Calculated properties

We ran HSE06 on r2SCAN geometries on a Zn atom (neighbours O at 1.91, 1.91 and 2.05 Å; nearest metal Zn at 2.87 Å; 1.92 Å from the defect) with the most spin in its sphere at an O vacancy (charge +1; the missing O was bonded to 1 In and 2 Zn; nearest metals Zn at 1.9 Å, Zn at 1.9 Å, In at 2.3 Å, Zn at 2.8 Å and Zn at 3.1 Å) in In-Ga-Zn oxide (amorphous, 5:1:6 metal atomic ratio) (remark: a learned potential made the glass; it may ionize in a larger cell; this form is never the stable one in HSE06) and found that its l = 0 component of the spin population in the atom's PAW augmentation sphere is 0.038 electrons, its p-projected spin density integrated over the atomic PAW sphere is 0.041 electrons and its net spin of d character in the atom's projector augmented-wave sphere is 0.011 electrons.

When an In atom (neighbours O at 2.02, 2.08, 2.29 and 2.53 Å; nearest metal Zn at 3.23 Å; 2.04 Å from the defect) with the most spin in its sphere at an O vacancy (charge +1; the missing O was bonded to 2 In and 1 Zn; nearest metals In at 2.0 Å, In at 2.1 Å, Zn at 2.1 Å, Ga at 2.9 Å and Zn at 3.4 Å) in a-InGaZnO₄ cooled at a rate of 3 × 10¹² K/s is calculated with r2SCAN meta-GGA (remark: a learned potential made the glass; this form is never the stable one in HSE06), the l = 0 component of the spin population in the atom's PAW augmentation sphere is 0.107 electrons, the p-projected spin density integrated over the atomic PAW sphere is 0.060 electrons and the net spin of d character in the atom's projector augmented-wave sphere is 0.002 electrons.

We ran LAK on r2SCAN geometries on a Zn atom (neighbours O at 1.88, 1.92 and 1.92 Å; nearest metal Zn at 3.05 Å; 2.42 Å from the defect) at an O vacancy (charge +1; the missing O was bonded to 1 In and 3 Zn; nearest metals In at 2.2 Å, Zn at 2.4 Å, Zn at 2.5 Å, Zn at 2.6 Å and Zn at 3.3 Å) in amorphous InZnO_x (In/Zn = 1/2) (remark: a learned potential made the glass; the structure isn't a minimum in HSE06; it may ionize in a larger cell; this form is never the stable one in HSE06) and found that its l = 0 component of the spin population in the atom's PAW augmentation sphere is 0.001 electrons, its p-projected spin density integrated over the atomic PAW sphere is 0.007 electrons and its net spin of d character in the atom's projector augmented-wave sphere is 0.011 electrons.

We ran HSE06 on r2SCAN geometries on an In atom (neighbours O at 2.07, 2.19, 2.19, 2.20 and 2.21 Å; nearest metal Zn at 3.06 Å; 2.4 Å from the defect) at an O vacancy holding one H (charge 0; as H on metal; the missing O was bonded to 2 In and 1 Ga; nearest metals Zn at 1.7 Å, Ga at 1.9 Å, In at 2.4 Å, In at 2.5 Å and In at 3.8 Å) in amorphous In-Ga-Zn oxide (In:Ga:Zn = 1:2:1) (remark: a learned potential made the glass; it may ionize in a larger cell; this form is never the stable one in HSE06) and found that its l = 0 component of the spin population in the atom's PAW augmentation sphere is 0.004 electrons, its p-projected spin density integrated over the atomic PAW sphere is 0.002 electrons and its net spin of d character in the atom's projector augmented-wave sphere is 0.001 electrons.

When an In atom (neighbours O at 2.12, 2.15, 2.23, 2.23, 2.24 and 2.33 Å; nearest metal Zn at 2.89 Å; 4.93 Å from the defect) at an O vacancy (charge +1; the missing O was bonded to 1 In, 1 Ga and 1 Zn; nearest metals Ga at 1.6 Å, In at 2.3 Å, Zn at 2.6 Å, Ga at 3.4 Å and Zn at 3.5 Å) in In-Ga-Zn oxide (amorphous, 2:1:1 metal atomic ratio) is calculated with r2SCAN meta-GGA (remark: a learned potential made the glass; this form is never the stable one in HSE06), the l = 0 component of the spin population in the atom's PAW augmentation sphere is 0.002 electrons, the p-projected spin density integrated over the atomic PAW sphere is 0.001 electrons and the net spin of d character in the atom's projector augmented-wave sphere is 0.001 electrons.

When a Zn atom (neighbours O at 1.86, 1.91 and 1.92 Å; nearest metal Zn at 2.98 Å; 2.32 Å from the defect) at an O vacancy (charge +1; the missing O was bonded to 1 In, 1 Ga and 2 Zn; nearest metals Ga at 1.9 Å, Zn at 2.0 Å, Zn at 2.3 Å, In at 2.8 Å and Ga at 3.5 Å) in In-Ga-Zn oxide (amorphous, 1:3:6 metal atomic ratio) is calculated with LAK on r2SCAN geometries (remark: a learned potential made the glass; this form is never the stable one in HSE06), the l = 0 component of the spin population in the atom's PAW augmentation sphere is -0.003 electrons, the p-projected spin density integrated over the atomic PAW sphere is 0.002 electrons and the net spin of d character in the atom's projector augmented-wave sphere is 0.010 electrons.

When a Zn atom (neighbours O at 1.98, 2.01 and 2.09 Å; nearest metal Zn at 2.73 Å; 1.57 Å from the defect) with the most spin in its sphere at an O vacancy (charge +1; the missing O was bonded to 1 Ga and 2 Zn; nearest metals Zn at 1.6 Å, Zn at 2.0 Å, Ga at 2.8 Å, Ga at 3.2 Å and Ga at 3.4 Å) in amorphous GaZnO_x (Ga/Zn = 1/1) is calculated with LAK on r2SCAN geometries (remark: a learned potential made the glass; this form is never the stable one in HSE06), the l = 0 component of the spin population in the atom's PAW augmentation sphere is 0.142 electrons, the p-projected spin density integrated over the atomic PAW sphere is 0.077 electrons and the net spin of d character in the atom's projector augmented-wave sphere is -0.011 electrons.

We ran HSE06 on r2SCAN geometries on a Ga atom (neighbours O at 1.83, 1.84, 1.86 and 1.88 Å; nearest metal Zn at 2.93 Å; 4.13 Å from the defect) at an O vacancy (charge +1; the missing O was bonded to 2 Ga and 1 Zn; nearest metals Ga at 1.6 Å, Zn at 2.0 Å, Ga at 2.5 Å, Ga at 2.8 Å and Ga at 3.2 Å) in amorphous GaZnO_x (Ga/Zn = 5/1) (remark: a learned potential made the glass; this form is never the stable one in HSE06) and found that its l = 0 component of the spin population in the atom's PAW augmentation sphere is 0.003 electrons, its p-projected spin density integrated over the atomic PAW sphere is 0.003 electrons and its net spin of d character in the atom's projector augmented-wave sphere is 0.001 electrons.

We ran r2SCAN meta-GGA on an In atom (neighbours O at 2.14, 2.19, 2.19, 2.19, 2.25 and 2.27 Å; nearest metal In at 3.21 Å; 4.84 Å from the defect) at an O vacancy (charge +1; the missing O was bonded to 4 In; nearest metals In at 1.9 Å, In at 2.1 Å, In at 2.4 Å, In at 2.9 Å and In at 3.7 Å) in amorphous InZnO_x (In/Zn = 5/1) (remark: a learned potential made the glass; it may ionize in a larger cell; this form is never the stable one in HSE06) and found that its l = 0 component of the spin population in the atom's PAW augmentation sphere is 0.003 electrons, its p-projected spin density integrated over the atomic PAW sphere is 0.001 electrons and its net spin of d character in the atom's projector augmented-wave sphere is 0.000 electrons.

When an O atom (neighbours Zn at 1.94 Å (which has 4 O), In at 2.05 Å (4 O), In at 2.15 Å (6 O), Zn at 2.42 Å (5 O); 2.96 Å from the defect) at an O vacancy (charge +1; the missing O was bonded to 3 In; nearest metals In at 2.2 Å, In at 2.2 Å, In at 2.4 Å, Zn at 3.2 Å and Zn at 3.4 Å) in amorphous InZnO_x (In/Zn = 1/1) is calculated with r2SCAN meta-GGA (remark: a learned potential made the glass; it may ionize in a larger cell; this form is never the stable one in HSE06), the l = 0 component of the spin population in the atom's PAW augmentation sphere is 0.006 electrons and the p-projected spin density integrated over the atomic PAW sphere is 0.045 electrons.

When an In atom (neighbours O at 2.10, 2.15, 2.15, 2.16 and 2.22 Å; nearest metal Zn at 2.99 Å; 4.89 Å from the defect) at an O vacancy (charge +1; the missing O was bonded to 1 In and 3 Zn; nearest metals Zn at 2.0 Å, Zn at 2.2 Å, In at 2.4 Å, Zn at 2.8 Å and Zn at 3.4 Å) in amorphous InZnO_x (In/Zn = 1/3) is calculated with r2SCAN meta-GGA (remark: a learned potential made the glass; it may ionize in a larger cell; this form is never the stable one in HSE06), the l = 0 component of the spin population in the atom's PAW augmentation sphere is 0.002 electrons, the p-projected spin density integrated over the atomic PAW sphere is 0.000 electrons and the net spin of d character in the atom's projector augmented-wave sphere is 0.000 electrons.

When an In atom (neighbours O at 2.09, 2.11, 2.13 and 2.13 Å; nearest metal Ga at 3.39 Å; 2.12 Å from the defect) at an O vacancy (charge +1; the missing O was bonded to 3 In; nearest metals In at 2.1 Å, In at 2.1 Å, In at 2.1 Å, Ga at 3.5 Å and In at 3.8 Å) in amorphous In-Ga-Zn oxide (In:Ga:Zn = 3:1:1) is calculated with r2SCAN meta-GGA (remark: a learned potential made the glass; this form is never the stable one in HSE06), the l = 0 component of the spin population in the atom's PAW augmentation sphere is 0.018 electrons, the p-projected spin density integrated over the atomic PAW sphere is 0.018 electrons and the net spin of d character in the atom's projector augmented-wave sphere is 0.008 electrons.

When a Ga atom (neighbours O at 1.84, 1.85, 1.87 and 1.91 Å; nearest metal Ga at 3.20 Å; 4.09 Å from the defect) at an O vacancy (charge +1; the missing O was bonded to 4 Ga; nearest metals Ga at 1.7 Å, Ga at 2.1 Å, Ga at 2.2 Å, Ga at 2.3 Å and Ga at 3.3 Å) in amorphous Ga₂O₃ is calculated with HSE06 on r2SCAN geometries (remark: a learned potential made the glass; this form is never the stable one in HSE06), the l = 0 component of the spin population in the atom's PAW augmentation sphere is 0.006 electrons, the p-projected spin density integrated over the atomic PAW sphere is 0.005 electrons and the net spin of d character in the atom's projector augmented-wave sphere is 0.001 electrons.

When a Zn atom (neighbours O at 1.92, 1.92 and 2.01 Å; nearest metal Zn at 2.53 Å; 2.18 Å from the defect) at an O vacancy (charge +1; the missing O was bonded to 5 Zn; nearest metals Zn at 2.2 Å, Zn at 2.2 Å, Zn at 2.3 Å, Zn at 2.4 Å and Zn at 2.7 Å) in amorphous Ga-Zn oxide (Ga:Zn = 1:5) is calculated with r2SCAN meta-GGA (remark: a learned potential made the glass; it may ionize in a larger cell; this form is never the stable one in HSE06), the l = 0 component of the spin population in the atom's PAW augmentation sphere is 0.032 electrons, the p-projected spin density integrated over the atomic PAW sphere is 0.037 electrons and the net spin of d character in the atom's projector augmented-wave sphere is 0.017 electrons.

When an In atom (neighbours O at 2.13, 2.17, 2.20, 2.20, 2.26 and 2.27 Å; nearest metal Zn at 3.18 Å; 4.9 Å from the defect) at an O vacancy holding one H (charge 0; as H on metal; the missing O was bonded to 3 In; nearest metals In at 2.0 Å, In at 2.2 Å, In at 2.4 Å, Zn at 3.4 Å and Zn at 3.5 Å) in amorphous In-Ga-Zn oxide (In:Ga:Zn = 3:1:2) is calculated with HSE06 on r2SCAN geometries (remark: a learned potential made the glass; it may ionize in a larger cell; this form is never the stable one in HSE06), the l = 0 component of the spin population in the atom's PAW augmentation sphere is 0.003 electrons, the p-projected spin density integrated over the atomic PAW sphere is 0.000 electrons and the net spin of d character in the atom's projector augmented-wave sphere is 0.000 electrons.

When an O atom (neighbours Ga at 1.78 Å (which has 3 O), Zn at 1.90 Å (4 O), In at 2.10 Å (5 O); 2.86 Å from the defect) at an O vacancy (charge +1; the missing O was bonded to 1 In and 2 Ga; nearest metals Ga at 1.8 Å, Ga at 1.8 Å, In at 2.3 Å, Zn at 3.1 Å and Ga at 3.4 Å) in In-Ga-Zn oxide (amorphous, 1:1:2 metal atomic ratio) is calculated with r2SCAN meta-GGA (remark: a learned potential made the glass; this form is never the stable one in HSE06), the l = 0 component of the spin population in the atom's PAW augmentation sphere is 0.003 electrons and the p-projected spin density integrated over the atomic PAW sphere is 0.046 electrons.